At the PBE+D3(BJ) level, a (11-20)-oriented surface of indium gallium zinc oxide InGaZnO4 (R3m) (5.0 Å thick film) shows an EA of 4.7 eV. At the DFT-HSE06 level, the (100) surface of GeSiO4 (Cmmm) (12.1 Å film) shows an EA of 4.6 eV. According to DFT-PBEsol, a (11-20)-oriented surface of InBAs2 (P3m1) (7.5 Å thick film) has an EA of 4.3 eV. At the DFT-r2SCAN level, a thin film exposing the (0001) face of aluminum oxide Al2O3 (film thickness ~13 Å) shows an EA of 1.2 eV. At the DFT (LDA) level, the (010) surface of In2Ga2AlP5 (Imm2) (4.0 Å film) shows an EA of 4.0 eV. According to DFT-r2SCAN, a two-dimensional crystal of 2H-SnS2 (1 layer thick) has an EA of 5.2 eV. In experiments on SnS2 (P-3m1), the electron affinity is 4.16 eV (single crystal, 300 K, slight surface contamination, possible band bending, XPS and IPES). According to DFT-PBE, a (11-20)-oriented surface of potassium thallium bromide KTlBr2 (P-3m1) (6.8 Å thick film) has an EA of 2.4 eV. According to DFT-PBEsol, a (110)-oriented surface of zinc-blende HfC (F-43m) (7.1 Å thick film) has an EA of 3.1 eV. According to DFT-HSE06, a (110) film of InP (about 8 Å thick) has an EA of 3.7 eV. At the DFT-PBEsol level, a (11-20)-oriented surface of Ge3C (P63mc) (3.7 Å thick film) shows an EA of 4.0 eV. At the BLYP level, a (11-20)-oriented surface of Cd2HgS2Se (P3m1) (4.3 Å thick film) shows an EA of 3.5 eV. According to DFT-r2SCAN, a (110)-oriented surface of tetragonal AgInSe2 (6.6 Å thick film) has an EA of 4.2 eV. At the DFT (LDA) level, a (100)-oriented surface of tin silicide SnSi2 (I-4m2) (6.2 Å film with H-terminated surfaces) shows an EA of 3.8 eV. According to DFT-PBE, a (11-20)-oriented surface of wurtzite CdSe (6.4 Å thick film) has an EA of 4.0 eV. Experiment gives CdSe (wurtzite, P63mc) an electron affinity of 4.95 eV (300 K). According to DFT (LDA), a two-dimensional crystal of Bi4S3Te3 (Cm) (2 monolayers) (remark: doubtful) has an EA of 4.6 eV. At the PBE+D3(BJ) level, a (11-20)-oriented surface of In2GaN2As (P3m1) (3.6 Å thick film) shows an EA of 3.5 eV.